DFT results

When AuSb<sub>3</sub> in No. 65 is calculated with r2SCAN+rVV10, the formation energy is 0.0 eV/atom.
We ran r2SCAN meta-GGA on Sr<sub>5</sub>Pd<sub>3</sub> in No. 140 and found that its formation energy is -0.5 eV/atom.
When Ti<sub>2</sub>PdPt<sub>9</sub> in No. 123 is calculated with r2SCAN meta-GGA, the formation energy is -0.7 eV/atom.
We ran r2SCAN meta-GGA on Mn<sub>4</sub>AuSiC<sub>2</sub> in No. 187 and found that its formation energy is -0.1 eV/atom.
We ran r2SCAN+U on Ra<sub>2</sub>CrTaO<sub>6</sub> in No. 225 and found that its formation energy is -3.1 eV/atom.
We ran r2SCAN meta-GGA on YInGe in Cmcm and found that its formation energy is -0.6 eV/atom.
We ran r2SCAN+rVV10 on CsYbInTe<sub>3</sub> in No. 63 and found that its formation energy is -1.2 eV/atom.
When NbB<sub>3</sub> in No. 15 is calculated with r2SCAN meta-GGA, the formation energy is -0.5 eV/atom.